First-principles data

Compound	Symmetry	System	Theory	Result
orthorhombic PtSi2	No. 58	-	HSE06	density of states within about 0.2 eV of the Fermi level 0.255 states/eV per atom
cubic GaFeGe	No. 216	-	PBEsol+SOC	density of states within about 0.2 eV of the Fermi level 0.847 states/eV per atom; mean Fermi velocity 4.167 10⁵ m/s
hexagonal Ti	No. 191	-	r2SCAN+rVV10	density of states within about 0.2 eV of the Fermi level 0.833 states/eV per atom; mean Fermi velocity 2.178 10⁵ m/s
tetragonal InY2CaC	No. 123	-	LDA (VWN)	density of states within about 0.2 eV of the Fermi level 0.970 states/eV per atom
SrFeCoSi2	I-4m2	-	HISS	density of states within about 0.2 eV of the Fermi level 0.254 states/eV per atom; shear modulus (Hill average) 76.53 GPa; Young's modulus (Hill average) 174.4 GPa; elastic constant C11 291.4 GPa; elastic constant C12 20.09 GPa; elastic constant C13 30.60 GPa
tetragonal ZnPt2Y	No. 123	-	PBEsol	density of states within about 0.2 eV of the Fermi level 0.435 states/eV per atom; mean Fermi velocity 6.339 10⁵ m/s; shear modulus (Hill average) 38.72 GPa; Young's modulus (Hill average) 106.8 GPa; elastic constant C11 186.2 GPa; elastic constant C12 123.2 GPa
Sc3Cu2Zn	P4/mmm	+1% uniaxial strain along [110], other dimensions held	PBEsol	density of states within about 0.2 eV of the Fermi level 0.751 states/eV per atom; energy relative to the unstrained cell 0.928 meV/atom; uniaxial stress, positive in tension 1.553 GPa
trigonal TiZrHfTe6	No. 156	-	LDA	density of states within about 0.2 eV of the Fermi level 0.397 states/eV per atom
η-Sn4Au	No. 68	-0.8% strain applied along the [100] axis	PBEsol	density of states within about 0.2 eV of the Fermi level 0.435 states/eV per atom; energy relative to the unstrained cell 0.284 meV/atom; uniaxial stress, positive in tension -0.496 GPa
trigonal Sm2BaO3	No. 164	-	LDA	density of states within about 0.2 eV of the Fermi level 3.370 states/eV per atom; spin polarisation near the Fermi level 95.73 %; largest spin moment on one atom 5.520 μB
La2AsS	P4/mmm	-	r2SCAN	density of states within about 0.2 eV of the Fermi level 0.386 states/eV per atom; mean Fermi velocity 6.625 10⁵ m/s
AlLa2Y	P4/mmm	-	PBEsol	density of states within about 0.2 eV of the Fermi level 1.341 states/eV per atom; mean Fermi velocity 2.915 10⁵ m/s; elastic constant C11 87.87 GPa; elastic constant C12 0.96 GPa; elastic constant C13 36.86 GPa; elastic constant C33 50.56 GPa